Calculated properties

vdW-DF-cx gives Cu<sub>2</sub>PF in No. 115 (remark: doubtful: it relaxed to a cell whose proportions differ from the given one's by over 8%) an E<sub>form</sub> of -0.42 eV per atom. GGA-PBEsol gives the scandium indium nitride Sc<sub>5</sub>InN<sub>6</sub> in No. 12 (remark: doubtful: it includes the strain energy of another functional's geometry) an E<sub>form</sub> of -1.68 eV per atom. MACE-MPA-0 (machine-learned potential) gives ordered Cd<sub>0.5</sub>Zn<sub>0.5</sub>Se in No. 115 an E<sub>form</sub> of -0.67 eV per atom. DFT-LDA gives Cr3AgN in P-4m2 (remark: doubtful: it includes the strain energy of another functional's geometry) an E<sub>form</sub> of -0.19 eV per atom. PBE+D3 gives InAuP2 in P-4m2 (remark: doubtful: it includes the strain energy of another functional's geometry) an E<sub>form</sub> of 0.04 eV per atom. r²SCAN gives Sn3C2Ge in P3m1 an E<sub>form</sub> of 0.67 eV per atom. MACE-MPA-0 (machine-learned potential) gives AsBiSe<sub>2</sub>Te in No. 160 (remark: doubtful: it includes the strain energy of another functional's geometry) an E<sub>form</sub> of -0.16 eV per atom. PBE+U gives the potassium sodium nickel oxide KNa<sub>7</sub>Ni<sub>2</sub>O<sub>6</sub> in No. 12 an E<sub>form</sub> of -1.37 eV per atom. GGA-PBEsol predicts that ZrSnO4 in P2/c has an E<sub>form</sub> of -2.52 eV per atom. PBE+rVV10L gives beta-In<sub>2</sub>Se<sub>3</sub> in No. 166 (remark: doubtful: it includes the strain energy of another functional's geometry) an E<sub>form</sub> of -0.47 eV per atom. When In2Se3 (hexagonal) is measured, the formation enthalpy is -343 kJ/mol. DFT-LDA predicts that CaGe2 in Cmmm has an E<sub>form</sub> of -0.42 eV per atom. SevenNet-l3i5 (machine-learned potential) predicts that BaAgTeF in No. 129 has an E<sub>form</sub> of -2.01 eV per atom.